First-principles data

[r²SCAN] amorphous MgAl2O4 with one added Ni atom, net charge +1, mean of the cells (remark: not checked against measurements; a learned potential made the glass): E_m (10 Å, from lowest-energy site) = 1.74 eV
[PBEsol on r2SCAN geometries] interstitial Rh in densified vitreous SiO2, net charge 0, mean of the cells (remark: not checked against measurements; the glass is a bond-switching model): E_m (10 Å, from lowest-energy site) = 1.18 eV
[HSE06 on r2SCAN geometries] an extra Ge atom in amorphous Si4O5N2, charge 0, mean over cells (remark: not checked against measurements; a learned potential made the glass): E_m (10 Å, from lowest-energy site) = 3.57 eV
[DD-PBE0 on r2SCAN geometries] amorphous ZrO2 with one added Ir atom, net charge +1, mean of the cells (remark: not checked against measurements; a learned potential made the glass; a saddle is unconfirmed): E_m (10 Å, from lowest-energy site) = 3.30 eV